First-principles data

Formula; Symmetry; Functional; Polycrystalline P-wave velocity [km/s]; Isotropic aggregate V_S [km/s]; Debye temperature from elastic wave velocities [K]
monoclinic W3Mo3Nb4Ta2; Cm, no. 8; DFT (PBEsol); 5.194; 2.518; 331.8